According to DFT-PBEsol, the Mo3MnGa2C2(11-20) surface (space group P3m1) (film 6.0 angstroms in thickness) has a surface energy γ of 2.57 J/m².
According to DFT-PBEsol, the RaS2(010) surface (space group C2/c) (film 9.6 angstroms in thickness) has a surface energy γ of 0.54 J/m².
According to HSEsol+SOC, the (010) surface of BiSO3F (space group P21/m) (14.2 Å film) (remark: doubtful: it includes the strain energy of another functional's geometry) has a surface energy γ of 0.24 J/m².
According to MACE-MPA-0 (machine-learned potential), the Rb4Hg2O(010) surface (space group C2/m) (film 10.7 angstroms in thickness) has a surface energy γ of 0.10 J/m².
According to DFT-PBEsol, the Sb4SeTe5(100) surface (space group Imm2) (film 8.7 angstroms in thickness) (remark: doubtful: the cells may differ in a second way, such as a distortion that only some of them made, so their differences needn't come from the stated change) has a surface energy γ of 0.22 J/m².
According to DFT-PBEsol, the MgHg4SeTe4(100) surface (space group Imm2) (film 4.6 angstroms in thickness) has a surface energy γ of 0.17 J/m².
According to WC, the CaLaS2(110) surface (space group P4/mmm) (film 17.2 angstroms in thickness) (remark: doubtful: it includes the strain energy of another functional's geometry) has a surface energy γ of 0.59 J/m².
According to N12, the Pd2Au3In8(010) surface (space group Cmmm) (film 13.0 angstroms in thickness) has a surface energy γ of 0.84 J/m².
At the PET-MAD-S 1.6 (machine-learned potential) level, the Al5As3Sb2(11-20) surface (space group R3m) (film 4.1 angstroms in thickness) shows a surface energy γ of 0.58 J/m².
At the DFT-PBEsol level, the HfZrSbAs(11-20) surface (space group P-3m1) (film 7.7 angstroms in thickness) shows a surface energy γ of 1.57 J/m².
According to hybrid DFT (HSE06), the (10-10) surface of Sc3NiAl3Si2 (space group P-62m) (5.7 Å film) (remark: doubtful: it includes the strain energy of another functional's geometry) has a surface energy γ of 1.51 J/m².
At the PET-OMat-S (machine-learned potential) level, the LaRhSi2(001) surface (space group Cmcm) (film 8.4 angstroms in thickness) shows a surface energy γ of 1.14 J/m².
At the hybrid DFT (HSE06) level, the CdCN2(11-20) surface (space group R-3m) (film 8.8 angstroms in thickness) shows a surface energy γ of 0.46 J/m².
At the DFT (r2SCAN) level, the (100) surface of RhNi3 (space group I4/mmm) (7.1 Å film) (remark: doubtful: it includes the strain energy of another functional's geometry) shows a surface energy γ of 2.43 J/m².
At the PET-OMat-S+D3(BJ) (machine-learned potential) level, the Mg2HgZnS4(100) surface (space group I-42m) (film 11.3 angstroms in thickness) shows a surface energy γ of 1.06 J/m².
According to rev-vdW-DF2, the SrAu2Sn2(100) surface (space group P2_1/m) (film 9.5 angstroms in thickness) (remark: doubtful: it includes the strain energy of another functional's geometry) has a surface energy γ of 0.73 J/m².
According to DFT-PBEsol, the (010) surface of CaYRhGa (space group Amm2) (4.0 Å film) has a surface energy γ of 1.00 J/m².
At the PET-OMat-S+D3(BJ) (machine-learned potential) level, the BaFeO6I(11-20) surface (space group P312) (film 7.9 angstroms in thickness) (remark: not the ground state) shows a surface energy γ of 1.20 J/m².
According to DFT-PBEsol, the Mg4Pt2GaSi(11-20) surface (space group P-6m2) (film 4.3 angstroms in thickness) has a surface energy γ of 1.20 J/m².
According to DFT (r2SCAN), the (010) surface of Ti2TaAl3 (space group Cmmm) (17.8 Å film) has a surface energy γ of 1.71 J/m².
According to SCAN+rVV10, the ZrRhPdAl(100) surface (space group I-4m2) (film 8.3 angstroms in thickness) (remark: doubtful: it includes the strain energy of another functional's geometry) has a surface energy γ of 2.09 J/m².
According to DFT (r2SCAN), the Ca4Mg(001) surface (space group P-42_1c) (film 11.5 angstroms in thickness) has a surface energy γ of 0.62 J/m².
At the DFT-PBEsol level, the Al2GaB3N6(10-10) surface (space group P31m) (film 8.6 angstroms in thickness) shows a surface energy γ of 1.02 J/m².
At the hybrid DFT (HSE06) level, the Zr6C2N(100) surface (space group P4_2/mnm) (film 10.8 angstroms in thickness) (remark: doubtful: it includes the strain energy of another functional's geometry) shows a surface energy γ of 2.48 J/m².